DFT results

We ran r2SCAN+rVV10 on ScMgSi₂Te₆ (No. 146) and found that its atomic volume is 30 Å³/atom.
When Rb2CdO2 (P21/c) is calculated with DFT-r2SCAN, the compression modulus is 43 GPa.
We ran r2SCAN+U on V₇ZnO₁₇ (No. 12) (remark: the magnetic order is undecided) and found that its maximum atomic magnetic moment μ_max is 0.70 μB, its magnetization is 0.10 T and its ferromagnetic stabilization energy relative to the lowest competing magnetic order is -0.2 meV per magnetic atom.
When V₂Ti₄TlO₄N₄ (No. 4) is calculated with DFT-r2SCAN, the maximum atomic magnetic moment μ_max is 1.34 μB, the magnetization is 0.00 T and the absolute spin polarisation at the Fermi level is 0.00 %.
We ran DFT-r2SCAN on AlInCdO₄ (No. 91) and found that its volumetric mass density is 6.28 g cm⁻³, its E_hull (compound itself excluded from the hull) is 19 meV atom⁻¹ and its E_coh per atom is 4.81 eV atom⁻¹.
When the (310) surface of Ca3SnTe4 (Pm-3m) is calculated with r2SCAN+rVV10, the specific surface energy is 0.6 J/m².
We ran r2SCAN+U on K3Mn2Si2O8 (P-4) and found that its atomic volume is 15 Å³/atom.
We ran DFT-r2SCAN on the Al₂CaSiN₄ (011̄1) surface (No. 152) (remark: may be polar) and found that its specific surface energy is 2.5 J/m².
When Zn₅PbS₆ (No. 12) is calculated with DFT-HSE06, the calculated lowest direct bandgap is 3.03 eV.
When the TeSe₂ (110) surface (No. 5) is calculated with r2SCAN+rVV10, the specific surface energy is 0.3 J/m².
We ran DFT-r2SCAN on RuIrSiP (Pmn21) and found that its net magnetization is 0.0 μ_B/atom.
We ran r2SCAN+U on the neutral V_O defect in FeAl₇BAs₉O₃₆ (No. 5) and found that its vacancy-induced change in total magnetic moment is 0.00 μB.
When Hf₃₂Rb₇Cl₃₉ (No. 12) is calculated with r2SCAN+rVV10, the atomic volume is 25 Å³/atom.
We ran r2SCAN+rVV10 on LiCr₄Tc(CO)₂₀(C₂HNF₂)₃(CN)F₂ (No. 1) and found that its shear modulus μ is 6 GPa and its E-modulus is 17 GPa.
When ZrSi₂ (zirconium disilicide) (No. 180) is calculated with r2SCAN+rVV10, the net magnetization is 0.0 μ_B/atom.
We ran HSEsol on Ca4CdO5 (I4/m) and found that its net magnetization is 0.0 μ_B/atom.
We ran DFT-r2SCAN on Na2HfTeO6 (P-31c) and found that its net magnetization is 0.0 μ_B/atom.
We ran DFT-r2SCAN on the PdSbO₄ (110) surface (No. 109) and found that its work function Φ is 7.0 eV.
We ran DFT-r2SCAN on the Sc₂BO (101) surface (No. 63) and found that its specific surface energy is 1.4 J/m².
When Zr₂ScC₂N (No. 71) is calculated with DFT-r2SCAN, the compression modulus is 219 GPa.
We ran DFT-r2SCAN on Pt₃Fe₂₆ (No. 139) and found that its ΔEf is 0.0 eV atom⁻¹.
When Ba₃SnP₈F₄₈ (No. 8) is calculated with HSE06+D3, the volumetric mass density is 3.24 g cm⁻³ and the E_hull (compound itself excluded from the hull) is 5 meV atom⁻¹.
When the (001) surface plane of Cu₂Se (dicopper selenide) (No. 96) is calculated with DFT-r2SCAN (remark: perhaps lowered by a distortion), the specific surface energy is 0.3 J/m².
When the (110) surface plane of NiTa₂O₆ (nickel tantalate) (No. 136) is calculated with DFT-r2SCAN, the r2SCAN molecular adsorption energy of H₂ is -0.26 eV.